{"formula": "C21H12OS2", "sg": "No. 13", "xc": "r2SCAN+rVV10", "computed band gap [eV]": 0.9}
{"formula": "Ti2AlN", "sg": "No. 194", "case": "+1.6% [0001] uniaxial strain", "xc": "PBEsol+DMFT", "computed band gap [eV]": 0.0, "expt.": "unstrained Ti2AlN (MAX phase, P63/mmc): band gap = 0 eV (a metal, no gap)"}